DFT results

GaSb (gallium antimonide), point defect Agᵢ
functional: r²SCAN+rVV10 with HSE06 band edges + a hydrogenic model with r²SCAN's band mass
remark: an unsure finite-size correction; a lower state may be missing; spin-orbit coupling matters here, and is left out; less sure for a partly filled d or f shell
charge-state transition level (0/+1) referenced to the VBM: 0.88 eV
charge-state transition level (0/+1) under the CBM: 0.00 eV

beta-gallium(III) oxide [C2/m], Hf_Ga–C_O center, most stable geometry for each charge state
functional: DD-r²SCAN
remark: the pair may not be bound; its two charges lie on unlike sites or axes; not checked against measurements
charge-state transition level (−1/+1) referenced to the VBM: 3.94 eV
dε(+1/-1)/dP, referenced to the VBM: 17 meV/GPa
∂(E_CBM − ε(+1/-1))/∂P: 28 meV/GPa